Sr2Ag2HfSe5 (C2/m) / r²SCAN / formation energy per atom -1.43 eV/atom
Ag2HgSnS2TeSe (Cm, #8) / r²SCAN+D3(BJ) / formation energy per atom -0.27 eV/atom
SnPbGe7Si (Cm) / SCAN (remark: doubtful: it includes the strain energy of another functional's geometry) / formation energy per atom 0.11 eV/atom
ZrFe3Co2 (Imm2, #44) / MS1 / formation energy per atom -0.19 eV/atom
AlPtS2 (R-3m, #166) / optB88-vdW (remark: doubtful: it includes the strain energy of another functional's geometry) / formation energy per atom -0.76 eV/atom
KTlH2I4 (I422, #97) / MS1 / formation energy per atom -0.59 eV/atom
GeSi6C (P-42m, #111) / vdW-DF2 (remark: doubtful: it includes the strain energy of another functional's geometry) / formation energy per atom 0.23 eV/atom
Sc2S3 (C2/m, #12) / LDA (remark: doubtful: it includes the strain energy of another functional's geometry) / formation energy per atom -2.08 eV/atom [experiment: Sc2S3 (Fddd): formation enthalpy -1171.5 kJ/mol (298 K)]
Fe2Co4NiPtB4 (Amm2, #38) / PET-OMat-S (machine-learned potential) / formation energy per atom -0.20 eV/atom
Rb2K2AuICl2 (P2/m, #10) / PBEsol / formation energy per atom -1.39 eV/atom
LiGeNO (Pmmn) / r²SCAN / formation energy per atom -1.12 eV/atom
Cs4STe (R-3m, #166) / PET-OMat-S (machine-learned potential) / formation energy per atom -1.02 eV/atom
K2PBr5 (C2, #5) / r²SCAN / formation energy per atom -1.22 eV/atom
CaMgPt2Al (I-4m2, #119) / r²SCAN / formation energy per atom -0.97 eV/atom
CuInZrSe3 (P2_1/m, #11) / r²SCAN / formation energy per atom -0.96 eV/atom
Ba3Sr4O7 (Immm) / r²SCAN / formation energy per atom -2.85 eV/atom